amorphous SiO2 with 4.1 OH per nm², reaction O-[C4H12NSi]* + MoO2Cl2 → O-MoOCl2(O[C4H12NSi])* at a full inhibitor layer of bis(dimethylamino)dimethylsilane (bound by SiMe2(NMe2)2 + H* → SiC4H12N* + C2H7N; 2.1 per nm²), 1.45 nm² cell, gas at 10 Pa by transition-state theory on optB88-vdW//r²SCAN+rVV10 (remark: not checked against measurements; one patch of a glass that a learned potential made; the slab has a lower form; with estimated vibrations) => log10 of the rate constant of the reaction from the adsorbed state in s⁻¹ (400 °C) -1.3
amorphous Si3N4 with 4.3 NH2 and 4.3 NH per nm², reaction MoOF4 → MoOF3* + F*, 1.16 nm² cell, gas at 10 Pa by transition-state theory on rev-vdW-DF2//r²SCAN+rVV10 (remark: this method missed its lab check on sticking probabilities; an electron probably moves on adsorption; its edge-sharing tetrahedra may be unusually reactive; one patch of a glass that a learned potential made; the slab has a lower form; with estimated vibrations) => log10 of the rate constant of the reaction from the adsorbed state in s⁻¹ (250 °C) 2.5